First-principles data

Crystal; Symmetry; System; Functional; Result
orthorhombic CsSc3O5; Pmmm, orthorhombic; -; r²SCAN; "mean surface energy of the equilibrium shape 0.41 J/m²; share of the equilibrium shape on its main form of face 68 %; flatness of the equilibrium shape 4.13; elongation of the equilibrium shape 1.55; sphericity of the equilibrium shape 0.61; formation energy of a 5 nm particle -3.327 eV per atom"
CsNi6In4Sb4; P6/mmm; -; r2SCAN+rVV10; "mean surface energy of the equilibrium shape 0.65 J/m²; share of the equilibrium shape on its main form of face 48 %; flatness of the equilibrium shape 2.41; elongation of the equilibrium shape 1; sphericity of the equilibrium shape 0.82; formation energy of a 5 nm particle -0.170 eV per atom"
tetragonal digallium pentatelluride; I4/m, tetragonal; -; r2SCAN+rVV10; "mean surface energy of the equilibrium shape 0.38 J/m²; share of the equilibrium shape on its main form of face 27 %; flatness of the equilibrium shape 1; elongation of the equilibrium shape 1.36; sphericity of the equilibrium shape 0.94; formation energy of a 5 nm particle -0.193 eV per atom"
trigonal K2Ir5In2Sn8; P-3m1, trigonal; -; r2SCAN+rVV10; "mean surface energy of the equilibrium shape 0.35 J/m²; share of the equilibrium shape on its main form of face 70 %; flatness of the equilibrium shape 4.54; elongation of the equilibrium shape 1; sphericity of the equilibrium shape 0.63; formation energy of a 5 nm particle -0.152 eV per atom"
Cs4PtSn9; I4mm; -; r2SCAN+rVV10; "mean surface energy of the equilibrium shape 0.18 J/m²; flatness of the equilibrium shape 1"
hexagonal RbNa2CaPd6B2; P6/mmm, hexagonal; face: (0 0 1); r²SCAN; "mean surface energy of the equilibrium shape 0.58 J/m²; share of the equilibrium shape on its main form of face 50 %; flatness of the equilibrium shape 2.03; elongation of the equilibrium shape 1; sphericity of the equilibrium shape 0.83; formation energy of a 5 nm particle -0.269 eV per atom"
orthorhombic CsSr6Nb16O32; Pmm2, orthorhombic; -; r²SCAN; "mean surface energy of the equilibrium shape 0.51 J/m²; share of the equilibrium shape on its main form of face 76 %; flatness of the equilibrium shape 5.83; elongation of the equilibrium shape 1.02; sphericity of the equilibrium shape 0.57; formation energy of a 5 nm particle -2.719 eV per atom"
MgWO4; Pbcn; -; r²SCAN; "mean surface energy of the equilibrium shape 0.65 J/m²; share of the equilibrium shape on its main form of face 44 %; flatness of the equilibrium shape 1.26; elongation of the equilibrium shape 1.34; sphericity of the equilibrium shape 0.87; formation energy of a 5 nm particle -2.548 eV per atom"
trigonal Co2Pt9; P-3m1, trigonal; -; r²SCAN; "mean surface energy of the equilibrium shape 1.45 J/m²; share of the equilibrium shape on its main form of face 43 %; flatness of the equilibrium shape 1.7; elongation of the equilibrium shape 1; sphericity of the equilibrium shape 0.84; formation energy of a 5 nm particle 0.141 eV per atom"
epsilon-bismuth(III) oxide; -; -; r²SCAN; "mean surface energy of the equilibrium shape 0.28 J/m²; share of the equilibrium shape on its main form of face 72 %; flatness of the equilibrium shape 2.27; elongation of the equilibrium shape 1.55; sphericity of the equilibrium shape 0.72; formation energy of a 5 nm particle -1.227 eV per atom"
cubic Sr3GeO5; Pa-3, cubic; -; GGA-PBEsol; "mean surface energy of the equilibrium shape 0.89 J/m²; flatness of the equilibrium shape 1; elongation of the equilibrium shape 1; sphericity of the equilibrium shape 0.95; formation energy of a 5 nm particle -2.508 eV per atom"
rhombohedral Ti5ON3; R3m, rhombohedral; -; r²SCAN; "mean surface energy of the equilibrium shape 1.56 J/m²; share of the equilibrium shape on its main form of face 97 %; flatness of the equilibrium shape 1; elongation of the equilibrium shape 1; sphericity of the equilibrium shape 0.81; formation energy of a 5 nm particle -1.790 eV per atom"
cubic ordered Ba0.5Ca0.5Pt2; F-43m, cubic; face: (1 0 0); GGA-PBEsol; "mean surface energy of the equilibrium shape 1.21 J/m²; flatness of the equilibrium shape 1; elongation of the equilibrium shape 1; sphericity of the equilibrium shape 0.98; formation energy of a 5 nm particle -0.624 eV per atom; share of the equilibrium shape on {100} 16 %"
trigonal Hf5TlPbB8; P3m1, trigonal; -; r²SCAN; "mean surface energy of the equilibrium shape 0.80 J/m²; share of the equilibrium shape on its main form of face 78 %; flatness of the equilibrium shape 6.59; elongation of the equilibrium shape 1; sphericity of the equilibrium shape 0.54; formation energy of a 5 nm particle -0.693 eV per atom"
monoclinic Nd11As12Se11; Pm, monoclinic; -; r²SCAN; "mean surface energy of the equilibrium shape 0.45 J/m²; share of the equilibrium shape on its main form of face 57 %; flatness of the equilibrium shape 2.82; elongation of the equilibrium shape 1.01; sphericity of the equilibrium shape 0.73; formation energy of a 5 nm particle -1.504 eV per atom"
orthorhombic Ti17O32; Imm2, orthorhombic; -; r²SCAN; "mean surface energy of the equilibrium shape 0.82 J/m²; share of the equilibrium shape on its main form of face 44 %; flatness of the equilibrium shape 1.05; elongation of the equilibrium shape 1.32; sphericity of the equilibrium shape 0.86; formation energy of a 5 nm particle -3.201 eV per atom"